First-principles data

Crystal  Space group  System  Method  Remark  Result
monoclinic HfO6S2Ti3  C2/m  -  WC  doubtful: the cell and its end members may not have kept one structure  HfTi3O8–HfTi3S8 mixing energy (Cmmm endmembers as reference) 171.9 meV per atom
cubic Ru-Ni-Al compound RuNiAl2  Fm-3m  substitutional Mn impurity at the Ni site (Mn_Ni), 1-in-8 replacement  DFT-PBE  -  lattice parameter a 5.902 Å; mean distance between the dopant and its 8 nearest neighbours 2.514 Å; volume change per atom 0.197 %
monoclinic Ge3Pt6Si  C2/m  -  PET-OMat-S (machine-learned potential)  -  cell volume per atom 16.2 A^3/atom
Si3As4  P-43m  Sn substituting for As, 1 in 16  PBE+D3  doubtful: it includes the strain energy of another functional's geometry  ΔE_sub 0.96 eV